DFT results

[PBE0] barium strontium tin oxide (BaSr2SnO) (P4/mmm) (remark: doubtful: it includes the strain energy of another functional's geometry): energy of mixing from Ba3SnO and Sr3SnO in the Pm-3m structure = 26.23 meV/atom
[SevenNet-0 (machine-learned potential)] Ba2SrSnO (P4/mmm) (remark: doubtful: the cell and its end members may not have kept one structure): energy of mixing from Ba3SnO and Sr3SnO in the Pm-3m structure = 11.39 meV/atom